Computed values

Within r²SCAN ΔSCF on HSE06 geometries, a Si atom (bonded to 3 N at 1.79 to 2.07 Å; 3.5 Å from the defect's centre; 6.2 Å into the amorphous Si3N4 from the other interface) at an N vacancy (charge -3; 4.6 Å into the amorphous Si3N4 from the interface) in a stack of SiO2 on Si3N4 (remark: atoms' shifts narrowly missed their lab check; one small model of the interface; atoms move off their sites; the frozen core made Si's shifts 12% too large in test molecules; not converged with the cell's size) is found to have a Si 2p core-level shift relative to the same atom in the defect-free structure of -3.28 eV.